First-principles data

At the rev-vdW-DF2 on r2SCAN+rVV10 geometries level, single Cu atom on suspended h-BN monolayer with a tetravacancy centred on one N whose 6 edge atoms are each terminated by one H (remark: not checked against measurements) shows a barrier to cross the sheet from its landing position of 0.69 eV.
At the RPBE on r2SCAN+rVV10 geometries level, one Mo atom on free-standing pristine monolayer 1H-MoS2, at 2% biaxial tension (remark: not checked against measurements; a trap on the path costs more to leave; assumes that the spin changes freely) shows a barrier to cross the sheet from its landing position of 1.31 eV.
At the r2SCAN+rVV10 level, one Cu atom on free-standing nanoporous graphene with a pore made by removing one carbon hexagon, its 6 rim atoms replaced by N (remark: not checked against measurements; the atom falls into the opening, which then holds it; leaving the opening costs more) shows a barrier to cross the sheet from its landing position of 0.00 eV.
At the HSE06+rVV10 on r2SCAN+rVV10 geometries level, one Y atom on defect-free freestanding single-layer 1T-PtSe2 (remark: not checked against measurements; may not be converged; a trap on the path costs more to leave) shows a barrier to cross the sheet from its landing position of 1.06 eV.
According to r2SCAN+rVV10, single Hf atom on freestanding 1T-ZrS2 monolayer with two S vacancies at nearest sites on opposite faces (remark: not checked against measurements; the empty opening is metastable; assumes that the spin changes freely) has a barrier to cross the sheet from its landing position of 1.65 eV.
At the r2SCAN+rVV10 level, one Zn atom on a free-standing 1H-MoS2 sheet with an isolated Mo vacancy (remark: not checked against measurements; the atom falls into the opening, which then holds it; leaving the opening costs more) shows a barrier to cross the sheet from its landing position of 0.00 eV.
At the r2SCAN+rVV10 on rev-vdW-DF2 geometries level, one Au atom on a free-standing 1H-TaS2 sheet with an isolated Ta vacancy (remark: not checked against measurements; a trap on the path costs more to leave; leaving the opening costs more; noisy, as this method makes the sheet falsely magnetic) shows a barrier to cross the sheet from its landing position of 0.22 eV.
At the r2SCAN+rVV10 level, one In atom on substrate-free monolayer 1H-WSe2 with a W-centred vacancy including three of its first-shell Se atoms (cut from the top face) (remark: not checked against measurements; leaving the opening costs more) shows an E_a for penetration of the sheet from above, from the landing site of 0.50 eV, an activation energy for passing through the sheet from below, starting from the landing site of 0.42 eV and an E_b for penetration through the sheet, from the most stable site of 0.56 eV.
According to HSE06+rVV10 on r2SCAN+rVV10 geometries, Pt adatom on freestanding perfect graphene, biaxially stretched by 2% (remark: not checked against measurements; assumes that the spin changes freely) has a barrier to cross the sheet from its landing position of 9.35 eV.
According to r2SCAN+rVV10, one Y atom on free-standing pristine monolayer 1H-MoS2 (remark: not checked against measurements) has a barrier to cross the sheet from its landing position of 4.38 eV.
According to HSE06+rVV10 on r2SCAN+rVV10 geometries, one Mg atom on defect-free freestanding single-layer 1T-PtSe2 (remark: not checked against measurements; may not be converged; a trap on the path costs more to leave) has a barrier to cross the sheet from its landing position of 1.01 eV.
According to r2SCAN+rVV10, isolated Pd atom on free-standing monolayer 1H-MoS2 stretched biaxially by 2%, with two closest-spaced S vacancies on opposite faces (remark: not checked against measurements) has a barrier to cross the sheet from its landing position of 2.49 eV.
According to r2SCAN+rVV10, single Au atom on suspended single-layer 1T-PtSe2 with one V_Se in the top face (remark: not checked against measurements; from below, a trap on the path costs more to leave) has an E_a for penetration of the sheet from above, from the landing site of 2.57 eV and an activation energy for passing through the sheet from below, starting from the landing site of 0.52 eV.
According to r2SCAN+rVV10, one Cr atom on unsupported perfect graphene (remark: not checked against measurements; assumes that the spin changes freely) has a barrier to cross the sheet from its landing position of 7.92 eV.
At the RPBE on r2SCAN+rVV10 geometries level, one Cd atom on free-standing graphene with a six-atom hole (one ring) whose 6 rim atoms are replaced by O (remark: not checked against measurements) shows a barrier to cross the sheet from its landing position of 1.15 eV.
At the r2SCAN+rVV10 level, one K atom on a perfect GaSe monolayer without a substrate (remark: not checked against measurements) shows a barrier to cross the sheet from its landing position of 2.97 eV.
At the HSE06+rVV10 on r2SCAN+rVV10 geometries level, W on free-standing pristine 1L 1H-MoS2 under +4% biaxial strain (tensile) (remark: not checked against measurements) shows a barrier to cross the sheet from its landing position of 2.03 eV.
According to HSE06+rVV10 on r2SCAN+rVV10 geometries, V adatom on free-standing monovacancy graphene (one C atom missing) (remark: not checked against measurements; leaving the opening costs more) has a barrier to cross the sheet from its landing position of 3.28 eV.
At the RPBE on r2SCAN+rVV10 geometries level, one Nb atom on free-standing pristine hexagonal bilayer SiO2 (remark: not checked against measurements) shows a barrier to cross the sheet from its landing position of 1.18 eV and an E_b for penetration through the sheet, from the most stable site of 1.85 eV.
At the r2SCAN+rVV10 level, single K atom on freestanding 1H-MoTe2 monolayer with an Te divacancy formed by removing the top and bottom Te atoms of one column (remark: not checked against measurements; the highest hop lies on one face, not in the crossing) shows a barrier to cross the sheet from its landing position of 2.72 eV.
At the RPBE on r2SCAN+rVV10 geometries level, one Hf atom on free-standing pristine monolayer 1T-HfSe2 (remark: not checked against measurements; assumes that the spin changes freely) shows a barrier to cross the sheet from its landing position of 1.52 eV.
According to r2SCAN+rVV10, lone Zr atom on a substrate-free h-BN monolayer having a single vacancy at an N site (remark: not checked against measurements; a trap on the path costs more to leave) has an E_a for penetration of the sheet from above, from the landing site of 3.05 eV and an activation energy for passing through the sheet from below, starting from the landing site of 3.04 eV.
According to r2SCAN+rVV10 on rev-vdW-DF2 geometries, one Al atom on suspended single-layer 1H-TaS2 with one O substituting for S on the upper side (remark: not checked against measurements; noisy, as this method makes the sheet falsely magnetic) has an E_a for penetration of the sheet from above, from the landing site of 2.86 eV and an activation energy for passing through the sheet from below, starting from the landing site of 2.80 eV.
At the HSE06+rVV10 on r2SCAN+rVV10 geometries level, Zn adatom on a free-standing graphene sheet with a C monovacancy edged by 3 N dopants, one on each rim site (remark: not checked against measurements; leaving the opening costs more) shows a barrier to cross the sheet from its landing position of 1.11 eV.